First-principles data

We ran the study of adsorption in HSE06+D4 (starting from r2SCAN+rVV10's structures) on the (11-1) facet of GaBa3Se5 (C2/m) (slab: large) and found that its adsorption energy of H by HSE06+D4 is 0.23 eV. When the (11-20) facet of Al4Zn2Cu3Pd3 (P-3m1) (slab: large) is calculated with BEEF-vdW, on RPBE's structures, the adsorption energy of H by BEEF-vdW is 0.13 eV, the adsorption energy of CO by BEEF-vdW is -0.45 eV and the adsorption energy of H less that of CO by BEEF-vdW is 0.58 eV. When β-MoHg2O4 (P21/c) is calculated with r2SCAN+rVV10, the bulk modulus is 37 GPa. We ran DFT (r2SCAN) on Hf3Pt2CuIn2Sb (I-4m2) and found that its bulk modulus is 135 GPa. We ran r2SCAN+rVV10 on Sc24KTe27 (C2/m) and found that its formation energy is -1.38 eV per atom. When Sc2LiRbO4 (P63/mmc) is calculated with r2SCAN+rVV10, the magnetic moment is 0.00 μB per atom. We ran r2SCAN+rVV10 on the (01-1) facet of PdS2 (P-1) and found that its surface energy is 0.83 J/m². We ran DFT (r2SCAN) on V2In2N (R-3m) (no spin) and found that its formation energy is -0.53 eV per atom. When Al2Ca3Si3O12 garnet is calculated with r2SCAN+U, at the ground state's structure, the estimated depth of Ce³⁺'s 5d level below the conduction band is 1.63 eV. When AlCuPt4 (Cm) is calculated with DFT (LDA), the shear modulus is 83 GPa and the Young's modulus is 226 GPa. When interstitial Ag in Na3VSe4 (Pna21) is calculated with r2SCAN+rVV10, the binding energy of one added Ag atom is -0.07 eV, the volume that one added Ag atom takes up is 22.1 Å³ and the change of the cell's net moment with one Ag atom added is 1 μB. When the (101) surface of AgI (I4/mmm) is calculated with r2SCAN+rVV10 (remark: perhaps lowered by a distortion), the surface energy is 0.28 J/m². We ran DFT (r2SCAN) on Ti4Si2Te (Cmce) and found that its formation energy is -0.79 eV per atom. We ran DFT (r2SCAN) on ScPS (Pnma) and found that its mean surface energy of the equilibrium shape is 0.57 J/m², its share of the equilibrium shape on its main form of face is 44 %, its flatness of the equilibrium shape is 1.97, its elongation of the equilibrium shape is 1, its sphericity of the equilibrium shape is 0.82 and its formation energy of a 5 nm particle is -1.483 eV per atom. When BiNaS2 (I41/amd) is calculated with r2SCAN+rVV10, the formation energy is -0.88 eV per atom. We ran DFT (r2SCAN) on ordered IrGa0.5Al0.5 (P4/mmm) and found that its density is 14.65 g/cm³, its energy above competing phases is 16 meV/atom, its cohesive energy is 5.89 eV/atom and its states at Fermi level is 0.35 per eV per atom. We ran DFT (r2SCAN) on TaZrBaKO6 (F-43m) and found that its electronic permittivity by r2SCAN is 4.58. When the (023) facet of Y2LaS4 (Cmcm) is calculated with DFT (r2SCAN), the work function is 3.50 eV. When Na2MgSnS4 (P2/m) is calculated with the study of doping limits (r2SCAN+rVV10, against HSE06's band edges), the p-type doping limit above the valence-band top is 0.82 eV, the n-type doping limit below the conduction-band bottom is -0.53 eV and the lower doping limit is -0.53 eV. When GaFe2Pa (Fm-3m) is calculated with DFT (r2SCAN), the magnetic moment is 1.01 μB per atom. We ran r2SCAN+rVV10 on HfInCuS4 (P4122) and found that its density is 5.66 g/cm³, its energy above competing phases is 15 meV/atom and its cohesive energy is 4.80 eV/atom. When InZn7Mg6Te7Se7 (R3) (carriers: electrons) is calculated with hybrid DFT (HSE06), the least vertical distance from the electrons' band to the next, near its edge, in HSE06 without spin-orbit coupling, up to 5 eV is 0.76 eV. When NdLiSe2 (R-3m) is calculated with DD-RSH-CAM (remark: 4f levels left out), the calculated band gap is 2.35 eV. When ZnCd5O6 (C2/m) is calculated with r2SCAN (on a learned potential's structures, which DFT didn't relax again where its forces were small, with any size correction from that potential's own relaxations), the migration barrier for O by vacancies along the easiest path is 1.11 eV.